Calculated properties

Formula; Symmetry; Functional; Atomic volume [A^3/atom]
Na3Ag5Br8; R-3m; r2SCAN+rVV10; 24.3